wurtzite-derived Mg2PN3
functional: the study of doping limits (r²SCAN, against HSE06's band edges)
n-type doping limit below the conduction-band bottom: 1.30 eV
p-type doping limit above the valence-band top: -0.01 eV
higher doping limit: 1.30 eV

Pt15AgSi8 in I-4m2
functional: r2SCAN
volume: 15.6 Å³/atom